When a Zn atom (bonded to 4 O; 3.76 Å from the defect) at an O vacancy (charge 0; the missing O was bonded to 1 In and 3 Zn; nearest metals Zn at 1.7 Å, Zn at 1.9 Å, In at 2.0 Å, Zn at 2.5 Å and Ga at 3.5 Å) in non-crystalline InGaZnO₄ is calculated with DFT (r2SCAN) (remark: such values missed their lab check; a learned potential made the glass; it may ionize in a larger cell), the QCC C_Q for Zn-67 is 16.9 MHz and the EFG asymmetry parameter η is 0.79.